Formula	Case	Theory	Remark	Result
amorphous phase of In-Ga-Zn-O with 10:1:1 cation stoichiometry	In atom (bonded to 6 O; 3.68 Å from the defect) at an O vacancy holding one H (charge -1; as H on metal; the missing O was bonded to 3 In; nearest metals In at 1.8 Å, In at 2.2 Å, In at 2.2 Å, In at 2.9 Å and In at 3.6 Å)	LAK on r2SCAN geometries	such values missed their lab check, which had only other elements; a learned potential made the glass; it may ionize in a larger cell; metals trap two of the electrons, and in HSE06 such forms are almost never as stable as charge +1	nuclear quadrupole interaction constant C_Q(¹¹⁵In) -224 MHz
amorphous In-Zn-O with In:Zn = 5:1	In atom (bonded to 6 O; 3.97 Å from the defect) at an O vacancy holding one H (charge +1; as H on metal; the missing O was bonded to 3 In and 1 Zn; nearest metals In at 2.1 Å, In at 2.2 Å, In at 2.6 Å, Zn at 3.3 Å and In at 3.4 Å)	LAK on r2SCAN geometries	such values missed their lab check, which had only other elements; a learned potential made the glass	nuclear quadrupole interaction constant C_Q(¹¹⁵In) -302 MHz
amorphous phase of In-Ga-Zn-O with 3:2:1 cation stoichiometry	In atom (with a share of the trapped electrons; neighbours O at 2.17, 2.18, 2.18 and 2.33 Å; nearest metal Ga at 2.68 Å; 1.81 Å from the defect) at an O vacancy (charge 0; the missing O was bonded to 1 In, 2 Ga and 1 Zn; nearest metals Ga at 1.8 Å, In at 1.8 Å, Zn at 2.5 Å, Ga at 2.5 Å and Ga at 3.5 Å)	LAK on r2SCAN geometries	such values missed their lab check, which had only other elements; a learned potential made the glass	nuclear quadrupole interaction constant C_Q(¹¹⁵In) -231 MHz; EFG asymmetry parameter η 0.29
amorphous In-Ga-Zn oxide (In:Ga:Zn = 3:1:1)	In atom (bonded to 5 O; 3.74 Å from the defect) at an O vacancy holding two H (charge +2; as one H on metal and a hydroxyl; the missing O was bonded to 3 In and 1 Zn; nearest metals In at 2.1 Å, In at 2.2 Å, Zn at 2.7 Å, In at 2.7 Å and Zn at 2.9 Å)	LAK on r2SCAN geometries	such values missed their lab check, which had only other elements; a learned potential made the glass	nuclear quadrupole interaction constant C_Q(¹¹⁵In) -222 MHz
amorphous In-Ga-Zn oxide (In:Ga:Zn = 2:3:1)	In atom (bonded to 6 O; 2.66 Å from the defect) at interstitial H (charge -1; as a hydroxyl; nearest metals Ga at 2.5 Å, In at 2.7 Å, Ga at 2.9 Å, In at 2.9 Å and Ga at 3.1 Å)	HSE06 on r2SCAN geometries	such values missed their lab check, which had only other elements; a learned potential made the glass; metals trap two of the electrons, and in HSE06 such forms are almost never as stable as charge +1	nuclear quadrupole interaction constant C_Q(¹¹⁵In) -195 MHz
amorphous In-Ga-O with In:Ga = 2:1	In atom (with a share of the trapped electrons; neighbours O at 2.11, 2.12, 2.24 and 2.39 Å; nearest metal Ga at 2.65 Å; 3.33 Å from the defect) at interstitial H (charge -1; as a hydroxyl; nearest metals In at 2.4 Å, Ga at 2.4 Å, In at 2.6 Å, In at 2.6 Å and In at 3.1 Å)	DFT (r2SCAN)	such values missed their lab check, which had only other elements; a learned potential made the glass; metals trap two of the electrons, and in HSE06 such forms are almost never as stable as charge +1; includes a lasting rearrangement of the glass; the sign means little, as η is near 1	nuclear quadrupole interaction constant C_Q(¹¹⁵In) 332 MHz; EFG asymmetry parameter η 0.96
amorphous In-Zn oxide (In:Zn = 2:1)	In atom (bonded to 5 O; 3.52 Å from the defect) at an O vacancy (charge +2; the missing O was bonded to 2 In and 2 Zn; nearest metals Zn at 2.1 Å, In at 2.4 Å, Zn at 2.5 Å, In at 2.7 Å and In at 3.2 Å)	LAK on r2SCAN geometries	such values missed their lab check, which had only other elements; a learned potential made the glass	nuclear quadrupole interaction constant C_Q(¹¹⁵In) 200 MHz
amorphous In-Zn oxide (In:Zn = 1:2)	In atom (with a share of the trapped electrons; neighbours O at 2.16, 2.21, 2.23 and 2.26 Å; nearest metal Zn at 2.63 Å; 2.59 Å from the defect) at interstitial H (charge -1; as a hydroxyl; nearest metals Zn at 2.4 Å, Zn at 2.4 Å, Zn at 2.4 Å, Zn at 2.4 Å and In at 2.5 Å)	DFT (r2SCAN)	such values missed their lab check, which had only other elements; a learned potential made the glass; it may ionize in a larger cell; metals trap two of the electrons, and in HSE06 such forms are almost never as stable as charge +1	nuclear quadrupole interaction constant C_Q(¹¹⁵In) -325 MHz; EFG asymmetry parameter η 0.50
amorphous form of In2O3	In atom (bonded to 5 O; to 6 O without the defect; 2.52 Å from the defect) at an O vacancy (charge +2; the missing O was bonded to 4 In; nearest metals In at 2.5 Å, In at 2.5 Å, In at 2.5 Å, In at 2.7 Å and In at 3.5 Å)	DFT (r2SCAN)	such values missed their lab check, which had only other elements; a learned potential made the glass	nuclear quadrupole interaction constant C_Q(¹¹⁵In) -274 MHz; EFG asymmetry parameter η 0.63
amorphous form of InGaZnO4	In atom (neighbours O at 2.15, 2.17, 2.19, 2.40 and 2.59 Å; H at 1.71 Å; nearest metal Zn at 3.00 Å; 1.71 Å from the defect) at an O vacancy holding one H (charge -1; as H on metal; the missing O was bonded to 1 In and 2 Ga; nearest metals Ga at 1.7 Å, Ga at 1.8 Å, In at 2.4 Å, Zn at 2.8 Å and Zn at 3.2 Å)	DFT (r2SCAN)	such values missed their lab check, which had only other elements; a learned potential made the glass; metals trap two of the electrons, and in HSE06 such forms are almost never as stable as charge +1	nuclear quadrupole interaction constant C_Q(¹¹⁵In) -451 MHz; EFG asymmetry parameter η 0.66